First-principles data

compound  symmetry  case  theory  result
Hf5TaC6  C2/m, No. 12  (010) facet, 4.9 Å thick film  HSEsol  work function 3.56 eV
Ti2Fe  I4/mmm, No. 139  (101) facet, 8.4 Å thick film  LDA  density of states within about 0.2 eV of the Fermi level 0.963 states/eV per atom